Q: What does DFT (PBEsol) give for the (111)-oriented twin boundary within monoclinic ZrO₂ (remark: not checked against measurements)?
A: The work of separation into two free surfaces is 1.60 J/m2.

Q: What does RPBE give for the Σ77 (645)[11-2] symmetric tilt grain boundary in CsCl-type RhAl (remark: not checked against measurements)?
A: The work of separation into two free surfaces is 2.51 J/m2.

Task: estimate the DFT (PBEsol) result for the [112̄] symmetric tilt Σ33(714) GB in body-centred cubic Nb (remark: not checked against measurements).
Answer: work of separation into two free surfaces 3.77 J/m2

Q: What does RPBE give for asymmetric Σ3 (331̄)/(1 1 13) tilt boundary about [11̄0] in face-centred cubic rhodium (remark: not checked against measurements; the cut leaves faces that lie above the crystal's plain ones)?
A: The work of separation into two free surfaces is 3.59 J/m2.

Task: estimate the r2SCAN meta-GGA result for the Σ55 (756)[11-2] symmetric tilt grain boundary in fcc Cu (remark: not checked against measurements).
Answer: work of separation into two free surfaces 2.69 J/m2

Q: What does DFT (PBEsol) give for [12̄10]-tilt (101̄5) symmetric grain boundary in hexagonal close-packed osmium (remark: not checked against measurements)?
A: The work of separation into two free surfaces is 5.50 J/m2.

Task: estimate the RPBE result for the Σ3 (112)[1-10] symmetric tilt grain boundary in rock-salt TaC (remark: not checked against measurements).
Answer: work of separation into two free surfaces 3.89 J/m2

Q: What does r2SCAN meta-GGA give for the Σ13 (52-70)[0001] symmetric tilt grain boundary in hcp Ru (remark: not checked against measurements)?
A: The work of separation into two free surfaces is 5.01 J/m2.

Task: estimate the RPBE result for the MnP-type NiSi(010) / 7 H atoms per nm² / MnP-type NiSi(010) junction (listed from the bottom up, close-packed rows parallel) (remark: the same calculation in r2SCAN missed its lab check; an idealized interface; the parted faces rebuild; a lower structure may exist).
Answer: minimum work of separation 2.06 J/m2

Q: What does DFT (PBEsol) give for the Σ3 [11̄0] (554̄)_1/(1̄1̄8)_2 asymmetric tilt boundary in a bcc Mo bicrystal (remark: not checked against measurements)?
A: The work of separation into two free surfaces is 5.80 J/m2.

Q: What does RPBE give for the θ-CuAl₂/O/θ-CuAl₂ stack ((110) leads, Al-terminated bottom lead, Al₂-terminated top lead, 3.3 O atoms/nm²) (listed in order from bottom to top, close-packed rows aligned in plane) (remark: the same calculation in r2SCAN missed its lab check; an idealized interface)?
A: The minimum work of separation is 1.75 J/m2.

Q: What does RPBE give for the (11-24)[1-100] symmetric tilt grain boundary in hcp Re (remark: not checked against measurements)?
A: The work of separation into two free surfaces is 4.87 J/m2.

Task: estimate the DFT (PBEsol) result for the (112̄6) twin boundary of MoP in its WC-type structure (remark: not checked against measurements).
Answer: work of separation into two free surfaces 3.49 J/m2

Q: What does r2SCAN meta-GGA give for the Σ15 (5-12)[11-2] symmetric tilt grain boundary in fluorite CoSi2 (remark: not checked against measurements; may include another fault beside the boundary; a lower structure may exist)?
A: The work of separation into two free surfaces is 2.82 J/m2.

Task: estimate the HSE06 hybrid DFT result for the (013) twin boundary in monoclinic HfO2 (remark: not checked against measurements; a lower structure may exist; the work of separation may be too high; may not be converged; may depend on the cell's size).
Answer: work of separation into two free surfaces 2.00 J/m2

Task: estimate the DFT (PBEsol) result for asymmetric Σ3 (111̄)/(1̄1̄5) tilt boundary about [11̄0] in face-centred cubic silver (remark: not checked against measurements; a lower structure may exist; may depend on the cell's size; the boundary is a wide layer).
Answer: work of separation into two free surfaces 1.71 J/m2